{"compound": "Cu", "space_group": "Fm-3m", "system": "Ta-O pair (Ta on Cu's site and interstitial O), 108-site supercell, 1.91 Å apart, sharing 4 host neighbours, O beside 5 Cu", "method": "r2SCAN", "remark": "not checked against measurements", "binding energy (positive if they attract) [eV]": 1.006}